Computed values

- a free-standing (001) film of 6 cation layers cut from monoclinic (P21/c) Hf0.5Zr0.5O2, Hf and Zr in alternate planes, with 3 H2O taken up on each face per 27 Å² cell: r2SCAN+rVV10 (remark: not checked against measurements; some molecules are loosely bound and turn easily; sensitive to the arrangement of H) mean M–(μ_2-O) bond distance on the face with the higher vacuum energy level 2.03 Å, avg. O Bader charge (bound to 2 cations, higher-E_vac face) -1.28 e